Computed values

Ca12Fe4Al4Zr7TiSi4O48 in P1 was studied in r²SCAN+U, where its magnetization M equals 0.0 μ_B/atom.
Within HSE, Sr7CdMn4Sb4O24 in P1 (remark: the magnetic order is undecided) is found to have a magnetization M of 0.4 μ_B/atom.
Within r²SCAN, KCu4S4 in #164 is found to have a magnetization M of 0.0 μ_B/atom.
SrBrCl in #62 was studied in r²SCAN, where its magnetization M equals 0.0 μ_B/atom.
CeAsO3 in #14 was studied in r²SCAN+rVV10 (remark: the magnetic order is undecided), where its magnetization M equals 0.2 μ_B/atom.
Er3Rh3Ga8 in #71 was studied in r²SCAN (remark: 4f moments left out), where its magnetization M equals 0.0 μ_B/atom.
Within HSEsol, sodium cuprate(III) in #12 is found to have a magnetization M of 0.0 μ_B/atom.
Within HSE, Li2CeN2 in #164 is found to have a magnetization M of 0.0 μ_B/atom.